## H interstitial located at the Sigma 5 (310)[001] symmetric tilt boundary in fluorite CoSi2, one solute atom per 0.89 nm²
GGA-PBEsol results
remark: not checked against measurements
segregation energy from an interstitial site in bulk CoSi2 (negative if bound) (most stable site): -0.76 eV